Calculated properties

At the r2SCAN level, Sc<sub>2</sub>CuGa<sub>2</sub> [C2/m, no. 12] shows a number of electrons in occupied 4p states per Ga atom of 2.7 and a barycentre of the filled part of the Ga 4p band referenced to the Fermi energy of -2.35 eV.

At the r²SCAN+rVV10 level, YZnTe<sub>2</sub> [Amm2, no. 38] shows a number of electrons in occupied 4d states per Y atom of 2.2, a number of electrons in occupied 3d states per Zn atom of 10, a barycentre of the filled part of the Zn 3d band referenced to the Fermi energy of -7.53 eV, a number of electrons in occupied 5s states per Te atom of 1.8, a barycentre of the filled part of the Te 5s band referenced to the Fermi energy of -11.76 eV and a number of electrons in occupied 5p states per Te atom of 4.7.

According to r2SCAN, La<sub>2</sub>Ag<sub>2</sub>O<sub>2</sub>SeS [P4mm, no. 99] has a number of electrons in occupied 4d states per Ag atom of 9.8, an occupied Ag 4d band center relative to the valence band maximum of -3.69 eV, a number of electrons in occupied 5d states per La atom of 1.2, an occupied La 5d band center relative to the valence band maximum of -3.22 eV, a number of electrons in occupied 4f states per La atom of 0.2 and an occupied La 4f band center relative to the valence band maximum of -2.35 eV.

According to r2SCAN, RhIrZnGe [F-43m, no. 216] has a number of electrons in occupied 4s states per Ge atom of 1.4, a barycentre of the filled part of the Ge 4s band referenced to the Fermi energy of -10.47 eV, a number of electrons in occupied 4p states per Ge atom of 2.9 and a barycentre of the filled part of the Ge 4p band referenced to the Fermi energy of -5.59 eV.

According to r2SCAN, Sc4SiPTe2 [P2/m] has a number of electrons in occupied 5s states per Te atom of 1.7, a barycentre of the filled part of the Te 5s band referenced to the Fermi energy of -12.18 eV, a number of electrons in occupied 5p states per Te atom of 4.7 and a barycentre of the filled part of the Te 5p band referenced to the Fermi energy of -3.79 eV.

According to r2SCAN, Li<sub>4</sub>AlIrO<sub>6</sub> [C2, no. 5] has a number of electrons in occupied 3p states per Al atom of 0.6, a barycentre of the filled part of the Al 3p band referenced to the Fermi energy of -5.45 eV, a number of electrons in occupied 5d states per Ir atom of 6.4, a barycentre of the filled part of the Ir 5d band referenced to the Fermi energy of -4.64 eV, a number of electrons in occupied 2p states per O atom of 5.1 and a barycentre of the filled part of the O 2p band referenced to the Fermi energy of -3.93 eV.

According to r²SCAN+U, Sr<sub>2</sub>MoO<sub>4</sub> [Pbca, no. 61] has a number of electrons in occupied 4d states per Mo atom of 3.8, an occupied Mo 4d band center relative to the valence band maximum of -4.25 eV, a number of electrons in occupied 2p states per O atom of 5.2 and an occupied O 2p band center relative to the valence band maximum of -3.79 eV.

According to r2SCAN, MgHfF<sub>6</sub> [Fm-3m, no. 225] has a number of electrons in occupied 5d states per Hf atom of 1.4, an occupied Hf 5d band center relative to the valence band maximum of -2.26 eV, a number of electrons in occupied 2p states per F atom of 5.6 and an occupied F 2p band center relative to the valence band maximum of -1.33 eV.

At the r2SCAN level, TiTa<sub>2</sub>Mo<sub>6</sub> [P-31m, no. 162] shows a number of electrons in occupied 3d states per Ti atom of 2.8, a barycentre of the filled part of the Ti 3d band referenced to the Fermi energy of -1.55 eV, a number of electrons in occupied 5d states per Ta atom of 3.9, a barycentre of the filled part of the Ta 5d band referenced to the Fermi energy of -2.30 eV, a number of electrons in occupied 4d states per Mo atom of 5.2 and a barycentre of the filled part of the Mo 4d band referenced to the Fermi energy of -2.37 eV.

At the r2SCAN level, GdB12 [Fm-3m] shows a number of electrons in occupied 5d states per Gd atom of 2.0, a barycentre of the filled part of the Gd 5d band referenced to the Fermi energy of -4.63 eV, a number of electrons in occupied 4f states per Gd atom of 7.1, a barycentre of the filled part of the Gd 4f band referenced to the Fermi energy of -4.47 eV, a number of electrons in occupied 2p states per B atom of 2.3 and a barycentre of the filled part of the B 2p band referenced to the Fermi energy of -4.96 eV.

According to r2SCAN, CrCu<sub>7</sub> [Fm-3m, no. 225] has a number of electrons in occupied 3d states per Cr atom of 5.1, a barycentre of the filled part of the Cr 3d band referenced to the Fermi energy of -2.02 eV, a number of electrons in occupied 3d states per Cu atom of 9.8 and a barycentre of the filled part of the Cu 3d band referenced to the Fermi energy of -3.06 eV.

According to r2SCAN, NdEuCuS3 [Pnma] has a number of electrons in occupied 5d states per Nd atom of 1.9, a number of electrons in occupied 5d states per Eu atom of 1.5, a number of electrons in occupied 4f states per Eu atom of 6.9, an occupied Eu 4f band center relative to the valence band maximum of -0.09 eV, a number of electrons in occupied 3d states per Cu atom of 9.7 and an occupied Cu 3d band center relative to the valence band maximum of -3.12 eV.

At the r2SCAN level, Cs2UF8 [Imm2] shows a number of electrons in occupied 2p states per F atom of 5.4 and an occupied F 2p band center relative to the valence band maximum of -1.28 eV.

According to r2SCAN, HfZrTiAl [I-4m2, no. 119] has a number of electrons in occupied 5d states per Hf atom of 3.1, a barycentre of the filled part of the Hf 5d band referenced to the Fermi energy of -1.60 eV, a number of electrons in occupied 4d states per Zr atom of 3.2, a barycentre of the filled part of the Zr 4d band referenced to the Fermi energy of -1.67 eV, a number of electrons in occupied 3d states per Ti atom of 2.8 and a barycentre of the filled part of the Ti 3d band referenced to the Fermi energy of -1.21 eV.

At the r²SCAN+rVV10 level, Rb<sub>2</sub>Ag<sub>2</sub>MgBr<sub>6</sub> [C2/m, no. 12] shows a number of electrons in occupied 4p states per Rb atom of 6.0, an occupied Rb 4p band center relative to the valence band maximum of -9.85 eV, a number of electrons in occupied 4d states per Ag atom of 9.9, an occupied Ag 4d band center relative to the valence band maximum of -2.53 eV, a number of electrons in occupied 4p states per Br atom of 5.7 and an occupied Br 4p band center relative to the valence band maximum of -1.91 eV.

According to r2SCAN, Rb2TeF8 [Imm2] has a number of electrons in occupied 2p states per F atom of 5.6 and an occupied F 2p band center relative to the valence band maximum of -1.83 eV.

According to r2SCAN, CuAgSn [F-43m, no. 216] has a number of electrons in occupied 5p states per Sn atom of 3.0 and a barycentre of the filled part of the Sn 5p band referenced to the Fermi energy of -2.99 eV.

According to r²SCAN+U, Ac3Ni2MnO9 [P-3m1] has a number of electrons in occupied 3d states per Ni atom of 8.1, a barycentre of the filled part of the Ni 3d band referenced to the Fermi energy of -3.73 eV, a number of electrons in occupied 3d states per Mn atom of 4.8, a barycentre of the filled part of the Mn 3d band referenced to the Fermi energy of -4.51 eV, a number of electrons in occupied 6d states per Ac atom of 1.0 and a barycentre of the filled part of the Ac 6d band referenced to the Fermi energy of -3.47 eV.

According to r²SCAN+U, Cu<sub>2</sub>Ge(PO<sub>4</sub>)<sub>2</sub>(OH)<sub>2</sub>·4H<sub>2</sub>O [P2<sub>1</sub>/c, no. 14] has a number of electrons in occupied 3d states per Cu atom of 9.2, an occupied Cu 3d band center relative to the valence band maximum of -2.77 eV, a number of electrons in occupied 4s states per Ge atom of 0.6, an occupied Ge 4s band center relative to the valence band maximum of -9.07 eV, a number of electrons in occupied 4p states per Ge atom of 1.0 and an occupied Ge 4p band center relative to the valence band maximum of -6.00 eV.

At the r2SCAN level, hcp rhenium [P6<sub>3</sub>/mmc, no. 194] shows a number of electrons in occupied 5d states per Re atom of 5.9 and a barycentre of the filled part of the Re 5d band referenced to the Fermi energy of -3.00 eV.

At the r²SCAN+rVV10 level, CsKAsP<sub>2</sub> [Fmmm, no. 69] shows a number of electrons in occupied 5p states per Cs atom of 6.0, an occupied Cs 5p band center relative to the valence band maximum of -9.43 eV, a number of electrons in occupied 3p states per K atom of 6.0, an occupied K 3p band center relative to the valence band maximum of -14.81 eV, a number of electrons in occupied 4s states per As atom of 1.7 and an occupied As 4s band center relative to the valence band maximum of -10.84 eV.

According to r²SCAN+rVV10, PdSb3Se6 [P21/m] has a number of electrons in occupied 4d states per Pd atom of 8.9, a barycentre of the filled part of the Pd 4d band referenced to the Fermi energy of -3.70 eV, a number of electrons in occupied 5s states per Sb atom of 1.9, a barycentre of the filled part of the Sb 5s band referenced to the Fermi energy of -9.12 eV, a number of electrons in occupied 5p states per Sb atom of 2.6 and a number of electrons in occupied 4p states per Se atom of 4.4.

At the r2SCAN level, V6BP2 [P-62m] shows a number of electrons in occupied 3d states per V atom of 4.0, a barycentre of the filled part of the V 3d band referenced to the Fermi energy of -2.06 eV, a number of electrons in occupied 2p states per B atom of 2.8, a barycentre of the filled part of the B 2p band referenced to the Fermi energy of -3.33 eV, a number of electrons in occupied 3p states per P atom of 3.7 and a barycentre of the filled part of the P 3p band referenced to the Fermi energy of -4.97 eV.

According to r2SCAN, BaSrAg [Pbca] has a number of electrons in occupied 5p states per Ba atom of 6.0, a barycentre of the filled part of the Ba 5p band referenced to the Fermi energy of -14.65 eV, a number of electrons in occupied 4d states per Ag atom of 9.9 and a barycentre of the filled part of the Ag 4d band referenced to the Fermi energy of -5.01 eV.

According to r2SCAN, Ca<sub>4</sub>Au<sub>3</sub>Sn [R-3m, no. 166] has a number of electrons in occupied 5d states per Au atom of 9.8, a barycentre of the filled part of the Au 5d band referenced to the Fermi energy of -4.67 eV, a number of electrons in occupied 5s states per Sn atom of 1.7, a barycentre of the filled part of the Sn 5s band referenced to the Fermi energy of -7.20 eV, a number of electrons in occupied 5p states per Sn atom of 4.1 and a barycentre of the filled part of the Sn 5p band referenced to the Fermi energy of -1.69 eV.

At the r²SCAN+U level, V<sub>2</sub>O<sub>3</sub>F<sub>3</sub> [P1, no. 1] shows a number of electrons in occupied 3d states per V atom of 2.8, an occupied V 3d band center relative to the valence band maximum of -4.17 eV, a number of electrons in occupied 2p states per O atom of 4.6, an occupied O 2p band center relative to the valence band maximum of -3.50 eV, a number of electrons in occupied 2p states per F atom of 5.6 and an occupied F 2p band center relative to the valence band maximum of -4.92 eV.

At the r2SCAN level, K<sub>3</sub>Ce<sub>2</sub>NpN<sub>6</sub> [C2/m, no. 12] shows a number of electrons in occupied 6d states per Np atom of 1.9, an occupied Np 6d band center relative to the valence band maximum of -2.57 eV, a number of electrons in occupied 5f states per Np atom of 3.7, an occupied Np 5f band center relative to the valence band maximum of -1.36 eV, a number of electrons in occupied 2p states per N atom of 3.9 and an occupied N 2p band center relative to the valence band maximum of -1.61 eV.

At the r²SCAN+U+rVV10 level, Cs<sub>2</sub>MoI<sub>5</sub>Br [I4mm, no. 107] shows a number of electrons in occupied 5p states per Cs atom of 6.0, a barycentre of the filled part of the Cs 5p band referenced to the Fermi energy of -7.43 eV, a number of electrons in occupied 4d states per Mo atom of 4.8, a barycentre of the filled part of the Mo 4d band referenced to the Fermi energy of -2.70 eV, a number of electrons in occupied 5p states per I atom of 5.4 and a barycentre of the filled part of the I 5p band referenced to the Fermi energy of -1.62 eV.

According to r2SCAN, RuRh<sub>4</sub> [I4/m, no. 87] has a number of electrons in occupied 4d states per Ru atom of 7.1, a barycentre of the filled part of the Ru 4d band referenced to the Fermi energy of -3.04 eV, a number of electrons in occupied 4d states per Rh atom of 8.1 and a barycentre of the filled part of the Rh 4d band referenced to the Fermi energy of -3.21 eV.

At the r2SCAN level, SrNiPd<sub>2</sub>Ga<sub>4</sub> [R-3m, no. 166] shows a number of electrons in occupied 3d states per Ni atom of 8.9, a barycentre of the filled part of the Ni 3d band referenced to the Fermi energy of -1.99 eV, a number of electrons in occupied 4d states per Pd atom of 9.3, a barycentre of the filled part of the Pd 4d band referenced to the Fermi energy of -3.74 eV, a number of electrons in occupied 4s states per Ga atom of 1.2 and a barycentre of the filled part of the Ga 4s band referenced to the Fermi energy of -6.67 eV.

According to r2SCAN, Na<sub>5</sub>Nb<sub>2</sub>F<sub>13</sub> [C2/m, no. 12] has a number of electrons in occupied 4d states per Nb atom of 2.5, an occupied Nb 4d band center relative to the valence band maximum of -5.70 eV, a number of electrons in occupied 2p states per F atom of 5.6 and an occupied F 2p band center relative to the valence band maximum of -6.46 eV.

At the r2SCAN level, Ag<sub>2</sub>Cu(NO<sub>3</sub>)<sub>4</sub> [P-1, no. 2] shows a number of electrons in occupied 2p states per O atom of 4.5 and an occupied O 2p band center relative to the valence band maximum of -4.33 eV.